{"compound": "Zn on Ti's site in amorphous Ti42Si8N50", "system": "mean over sites", "method": "r²SCAN", "remark": "not checked against measurements; a learned potential made the glass", "substitution energy (against bulk Zn and bulk Ti) [eV]": 2.65}